DFT results

An In atom (bonded to 5 O; 3.46 Å from the defect) at an O vacancy holding one H (charge -1; as H on metal; the missing O was bonded to 1 In and 2 Ga; nearest metals Ga at 1.6 Å, In at 2.1 Å, Ga at 2.5 Å, Zn at 3.4 Å and In at 3.5 Å) in amorphous InGaZnO4 of low density (5.53 g/cm³) was studied in r²SCAN (remark: such values missed their lab check, which had only other elements; a learned potential made the glass; metals trap two of the electrons, and in HSE06 such forms are almost never as stable as charge +1; includes a lasting rearrangement of the glass), where its ¹¹⁵In nuclear quadrupole coupling constant (C_Q) equals 278 MHz and its quadrupolar asymmetry parameter η$_{Q}$ equals 0.45. Within r²SCAN, an In atom (bonded to 5 O; to 6 O without the defect; 2.52 Å from the defect) at interstitial H (charge +1; as a hydroxyl; nearest metals Zn at 2.3 Å, In at 2.5 Å, Zn at 2.6 Å, In at 2.7 Å and Zn at 3.2 Å) in amorphous 1:1:2 indium-gallium-zinc oxide (remark: such values missed their lab check, which had only other elements; a learned potential made the glass) is found to have a ¹¹⁵In nuclear quadrupole coupling constant (C_Q) of 244 MHz and a quadrupolar asymmetry parameter η$_{Q}$ of 0.77. An In atom (neighbours O at 2.09, 2.11, 2.13 and 2.58 Å; H at 1.88 Å; nearest metal In at 3.37 Å; 1.88 Å from the defect) at an O vacancy holding one H (charge +1; as H on metal; the missing O was bonded to 3 In; nearest metals In at 2.0 Å, In at 2.1 Å, In at 2.8 Å, In at 3.3 Å and In at 3.7 Å) in a-InZnO (In:Zn = 2:1) was studied in HSE06 on r²SCAN geometries (remark: such values missed their lab check, which had only other elements; a learned potential made the glass), where its ¹¹⁵In nuclear quadrupole coupling constant (C_Q) equals -188 MHz and its quadrupolar asymmetry parameter η$_{Q}$ equals 0.67. An In atom (with a share of the trapped electrons; neighbours O at 2.10, 2.13, 2.16 and 2.35 Å; nearest metal In at 2.83 Å; 3.87 Å from the defect) at interstitial H (charge -1; as a hydroxyl; nearest metals Ga at 2.4 Å, In at 2.8 Å, In at 3.0 Å, In at 3.1 Å and In at 3.1 Å) in amorphous 10:1:1 indium-gallium-zinc oxide was studied in LAK on r²SCAN geometries (remark: such values missed their lab check, which had only other elements; a learned potential made the glass; metals trap two of the electrons, and in HSE06 such forms are almost never as stable as charge +1; includes a lasting rearrangement of the glass), where its ¹¹⁵In nuclear quadrupole coupling constant (C_Q) equals 162 MHz and its quadrupolar asymmetry parameter η$_{Q}$ equals 0.77. Within r²SCAN, an In atom (bonded to 6 O at 2.05 to 2.31 Å) in amorphous 2:1:1 indium-gallium-zinc oxide (defect-free, quenched sample 7) (remark: such values missed their lab check, which had only other elements; a learned potential made the glass) is found to have a ¹¹⁵In nuclear quadrupole coupling constant (C_Q) of -293 MHz and a quadrupolar asymmetry parameter η$_{Q}$ of 0.28. Within LAK on r²SCAN geometries, an In atom (neighbours O at 2.14, 2.16, 2.17, 2.25, 2.25 and 2.29 Å; nearest metal In at 3.08 Å; 2.72 Å from the defect) at interstitial H (charge +1; as a hydroxyl; nearest metals In at 2.6 Å, In at 2.7 Å, In at 2.7 Å, In at 2.8 Å and In at 3.0 Å) in a-InZnO (In:Zn = 5:1) (remark: such values missed their lab check, which had only other elements; a learned potential made the glass) is found to have a ¹¹⁵In nuclear quadrupole coupling constant (C_Q) of 132 MHz and a quadrupolar asymmetry parameter η$_{Q}$ of 0.76. Within HSE06 on r²SCAN geometries, an In atom (bonded to 5 O and 1 H; to 5 O without the defect; 2.09 Å from the defect) at interstitial H (charge -1; as H on metal; nearest metals In at 1.9 Å, In at 2.1 Å, In at 2.9 Å, In at 3.0 Å and Zn at 3.4 Å) in amorphous 4:1:1 indium-gallium-zinc oxide (remark: such values missed their lab check, which had only other elements; a learned potential made the glass; usually not the lowest form at this charge; the sign means little, as η is near 1) is found to have a ¹¹⁵In nuclear quadrupole coupling constant (C_Q) of -266 MHz. Within r²SCAN, an In atom (bonded to 5 O; 3.28 Å from the defect) at an O vacancy (charge 0; the missing O was bonded to 3 In and 1 Ga; nearest metals Ga at 1.5 Å, In at 1.8 Å, In at 2.4 Å, In at 3.3 Å and Ga at 3.3 Å) in amorphous In-Ga oxide (In:Ga = 3:1) (remark: such values missed their lab check, which had only other elements; a learned potential made the glass) is found to have a ¹¹⁵In nuclear quadrupole coupling constant (C_Q) of -259 MHz and a quadrupolar asymmetry parameter η$_{Q}$ of 0.76. Within LAK on r²SCAN geometries, an In atom (bonded to 5 O; 3.79 Å from the defect) at an O vacancy (charge 0; the missing O was bonded to 2 In and 2 Zn; nearest metals In at 1.4 Å, Zn at 2.2 Å, Zn at 2.6 Å, Zn at 2.6 Å and In at 2.7 Å) in amorphous In-Ga-Zn oxide (In:Ga:Zn = 5:1:6) (remark: such values missed their lab check, which had only other elements; a learned potential made the glass) is found to have a ¹¹⁵In nuclear quadrupole coupling constant (C_Q) of 196 MHz. An In atom (bonded to 6 O; 3.57 Å from the defect) at interstitial H (charge -1; as H on metal; nearest metals In at 1.8 Å, Zn at 2.3 Å, In at 2.8 Å, Zn at 3.0 Å and Zn at 3.1 Å) in amorphous 4:2:3 indium-gallium-zinc oxide was studied in r²SCAN (remark: such values missed their lab check, which had only other elements; a learned potential made the glass; usually not the lowest form at this charge), where its ¹¹⁵In nuclear quadrupole coupling constant (C_Q) equals -95 MHz and its quadrupolar asymmetry parameter η$_{Q}$ equals 0.78. An In atom (bonded to 5 O; 2.87 Å from the defect) at an O vacancy holding one H (charge +1; as H on metal; the missing O was bonded to 4 Zn; nearest metals Zn at 2.1 Å, Zn at 2.3 Å, Zn at 2.4 Å, Zn at 2.6 Å and Zn at 3.3 Å) in amorphous 1:1:4 indium-gallium-zinc oxide was studied in HSE06 on r²SCAN geometries (remark: such values missed their lab check, which had only other elements; a learned potential made the glass; includes a lasting rearrangement of the glass), where its ¹¹⁵In nuclear quadrupole coupling constant (C_Q) equals -226 MHz. An In atom (bonded to 5 O; to 6 O without the defect; 2.01 Å from the defect) at an O vacancy (charge 0; the missing O was bonded to 3 In; nearest metals In at 1.5 Å, In at 2.0 Å, In at 2.3 Å, In at 3.4 Å and In at 3.6 Å) in amorphous In2O3 was studied in LAK on r²SCAN geometries (remark: such values missed their lab check, which had only other elements; a learned potential made the glass; it may ionize in a larger cell), where its ¹¹⁵In nuclear quadrupole coupling constant (C_Q) equals -179 MHz. An In atom (bonded to 5 O at 2.11 to 2.17 Å) in amorphous 5:1:3 indium-gallium-zinc oxide (defect-free, quenched sample 1) was studied in r²SCAN with semicore states (remark: such values missed their lab check, which had only other elements; a learned potential made the glass), where its ¹¹⁵In nuclear quadrupole coupling constant (C_Q) equals 149 MHz. Within r²SCAN, an In atom (bonded to 5 O; 3.04 Å from the defect) at an O vacancy holding one H (charge +1; as H on metal; the missing O was bonded to 3 Ga; nearest metals Ga at 1.9 Å, Ga at 2.1 Å, Ga at 2.3 Å, In at 3.0 Å and Ga at 3.4 Å) in amorphous In-Ga oxide (In:Ga = 1:5) (remark: such values missed their lab check, which had only other elements; a learned potential made the glass) is found to have a ¹¹⁵In nuclear quadrupole coupling constant (C_Q) of -173 MHz and a quadrupolar asymmetry parameter η$_{Q}$ of 0.61. An In atom (bonded to 5 O; 3.18 Å from the defect) at an O vacancy holding two H (charge 0; as two H on metals; the missing O was bonded to 1 In and 3 Zn; nearest metals Zn at 1.9 Å, Zn at 2.1 Å, Zn at 2.2 Å, In at 2.3 Å and Zn at 3.0 Å) in a-InZnO (In:Zn = 1:3) was studied in HSE06 on r²SCAN geometries (remark: such values missed their lab check, which had only other elements; a learned potential made the glass), where its ¹¹⁵In nuclear quadrupole coupling constant (C_Q) equals 302 MHz. An In atom (bonded to 6 O at 2.10 to 2.45 Å) in amorphous 3:1:2 indium-gallium-zinc oxide (defect-free, quenched sample 2) was studied in r²SCAN (remark: such values missed their lab check, which had only other elements; a learned potential made the glass), where its ¹¹⁵In nuclear quadrupole coupling constant (C_Q) equals -245 MHz and its quadrupolar asymmetry parameter η$_{Q}$ equals 0.37. Within HSE06 on r²SCAN geometries, an In atom (neighbours O at 2.09, 2.14, 2.17, 2.20 and 2.39 Å; nearest metal Ga at 3.08 Å; 3.12 Å from the defect) at interstitial H (charge +1; as a hydroxyl; nearest metals Ga at 2.5 Å, Ga at 2.5 Å, In at 2.6 Å, Ga at 2.7 Å and In at 3.1 Å) in amorphous 2:2:1 indium-gallium-zinc oxide (remark: such values missed their lab check, which had only other elements; a learned potential made the glass) is found to have a ¹¹⁵In nuclear quadrupole coupling constant (C_Q) of 282 MHz and a quadrupolar asymmetry parameter η$_{Q}$ of 0.56. An In atom (bonded to 5 O; 2.74 Å from the defect) at an O vacancy holding two H (charge 0; as two H on metals; the missing O was bonded to 3 In and 1 Zn; nearest metals Zn at 1.9 Å, In at 2.1 Å, In at 2.2 Å, In at 2.7 Å and Zn at 3.2 Å) in a-InZnO (In:Zn = 1:1) was studied in r²SCAN (remark: such values missed their lab check, which had only other elements; a learned potential made the glass), where its ¹¹⁵In nuclear quadrupole coupling constant (C_Q) equals -310 MHz and its quadrupolar asymmetry parameter η$_{Q}$ equals 0.40. An In atom (bonded to 6 O; 3.47 Å from the defect) at interstitial H (charge -1; as H on metal; nearest metals Zn at 1.7 Å, Zn at 1.7 Å, In at 2.7 Å, In at 3.2 Å and Zn at 3.4 Å) in amorphous 2:1:2 indium-gallium-zinc oxide was studied in LAK on r²SCAN geometries (remark: such values missed their lab check, which had only other elements; a learned potential made the glass; usually not the lowest form at this charge), where its ¹¹⁵In nuclear quadrupole coupling constant (C_Q) equals -226 MHz. Within LAK on r²SCAN geometries, an In atom (with a share of the trapped electrons; neighbours O at 2.11, 2.24, 2.27 and 2.31 Å; nearest metal In at 2.85 Å; 1.9 Å from the defect) at an O vacancy (charge 0; the missing O was bonded to 4 In; nearest metals In at 1.9 Å, In at 2.0 Å, In at 2.6 Å, In at 2.6 Å and In at 3.6 Å) in amorphous In-Ga-Zn oxide (In:Ga:Zn = 3:1:1) (remark: such values missed their lab check, which had only other elements; a learned potential made the glass) is found to have a ¹¹⁵In nuclear quadrupole coupling constant (C_Q) of 225 MHz and a quadrupolar asymmetry parameter η$_{Q}$ of 0.74. An In atom (bonded to 6 O; 3.99 Å from the defect) at an O vacancy holding two H (charge +2; as one H on metal and a hydroxyl; the missing O was bonded to 2 In and 1 Ga; nearest metals Ga at 1.9 Å, In at 2.3 Å, In at 2.3 Å, Ga at 3.6 Å and In at 3.7 Å) in a-InGaO (In:Ga = 1:1) was studied in r²SCAN (remark: such values missed their lab check, which had only other elements; a learned potential made the glass; the sign means little, as η is near 1), where its ¹¹⁵In nuclear quadrupole coupling constant (C_Q) equals 175 MHz and its quadrupolar asymmetry parameter η$_{Q}$ equals 0.94. An In atom (bonded to 5 O; 3.86 Å from the defect) at an O vacancy holding two H (charge +2; as one H on metal and a hydroxyl; the missing O was bonded to 2 Ga and 1 Zn; nearest metals Ga at 1.7 Å, Zn at 1.9 Å, Ga at 2.5 Å, Ga at 3.1 Å and In at 3.5 Å) in amorphous 1:3:2 indium-gallium-zinc oxide was studied in r²SCAN (remark: such values missed their lab check, which had only other elements; a learned potential made the glass), where its ¹¹⁵In nuclear quadrupole coupling constant (C_Q) equals 391 MHz and its quadrupolar asymmetry parameter η$_{Q}$ equals 0.22.